Crystal & Symmetry & Functional & Lowest q = 0 optical phonon frequency ν$_{opt}$ (minus sign if imaginary) [1/cm] \\
\hline
Ta8Ge3C & P422 & HSE & 59.82 \\